DFT results

TiHg, (101) film, about 14 Å thick | WC (remark: doubtful) | work function Φ: 3.57 eV
Pt-Au-Cu compound PtAu5Cu6 [Immm, #71], (001)-oriented surface, 17.7 Å thick film | r2SCAN+SOC | work function Φ: 4.89 eV